Calculated properties

Within PBEsol ΔSCF on r2SCAN+rVV10 geometries, a surface Ru atom (bonded to 9 Ru, and to Cl of the adsorbate; level with the adsorbate-free surface's top heavy atom; one of 2 alike) beside intact adsorbed PCl3 on bare Ru(0001) slab (adsorption density 0.99 nm⁻²) (remark: its lab check passed, but had no case like this; at best metastable, as a reacted form is lower) is found to have a Ru 3d5/2 binding energy (referenced to the Fermi level, calibrated to one measured line) of 279.77 eV and a ruthenium 3d5/2 core-electron binding energy shift (ΔCEBE) from the same level in the substrate of -0.22 eV.

Within HSE06 ΔSCF on r2SCAN+rVV10 geometries, a Ru atom (in O3Ru; bonded to 3 O, and to Ge of the surface) of reacted RuO4 (split into O2Ru (on Ge and Si), O (on Si) and O (on Ge and Si)) on Si₀.₅Ge₀.₅(100) passivated with OH on the Si end and H on the Ge end of every dimer, switching sides from one dimer to the next in the row (adsorption density 0.82 nm⁻²) (remark: its lab check passed, but had no case like this; one random arrangement of the alloy; its calibration, in a metal, may not carry over; other products may be lower; less sure, as electrons probably drifted into a level that the hole pulls down; less sure for a transition metal in a compound) is found to have a Ru 3d5/2 binding energy (referenced to the vacuum level of the adsorbate-free surface, calibrated to one measured line) of 286.24 eV.